Computed values

With PBE0-D3(BJ)//ωB97X-D3(BJ), we obtain for the gas-phase dissociative ionization e⁻ + GaMe2(iPr-amd) → GaMe(iPr-amd) + CH3⁺ + 2 e⁻ (iPr-amd: N,N'-diisopropylacetamidinato) (remark: not checked against measurements) a thermochemical threshold Eth(0 K) of 13.23 eV.

Calculations on Ta on Zr's site next to Y on Zr's site in monoclinic ZrO2 (P21/c) (charge -1, spin 1/2, about C1 symmetry, nucleus: Zr with 7 O at 2.05 to 2.28 Å, 3.43 Å from the atom with the most spin) with r²SCAN on HSE06 geometries (remark: hardly checked against measurements for such a metal; the isotropic part lacks core polarization; in a test radical the isotropic part was over 25% off the all-electron value) yield an anisotropic component (A∥ − A_iso)/2 of the ⁹¹Zr hyperfine tensor of 0.54 MHz.

With HSE06 ΔSCF, we obtain for an O atom (bonded to 1 H at 0.98 Å and 2 Hf at 2.09 to 2.31 Å; bonded to the added H; 4.1 Å into the amorphous HfO2 from the interface) at an O vacancy with added 2 H (charge +4; 5.3 Å into the amorphous HfO2 from the interface) in a stack of non-crystalline HfO2 layer over a non-crystalline InGaZnO4 underlayer (remark: atoms' shifts narrowly missed their lab check; one small model of the interface; includes a wider rearrangement of the stack; the passivant doesn't stay bonded at the defect) a core-level shift (CLS) of O 1s from its mean binding energy inside the pristine (defect-free) amorphous HfO2 of 1.99 eV.

With rev-vdW-DF2//r²SCAN+rVV10, we obtain for the reaction O-H* + WCl6 → O-WCl5* + HCl (first ligand exchange) on hydroxylated α-phase Al2O3(0001) at 15.3 bridging OH per nm² (computational cell spanning 1.37 nm^2) (remark: r2SCAN+rVV10 missed its lab check on barriers; a higher saddle may lie on the way; the saddle covers only a later part of the step) an activation barrier from the start of the path of 0.25 eV and a transition-state energy relative to the separated reactants of -0.62 eV.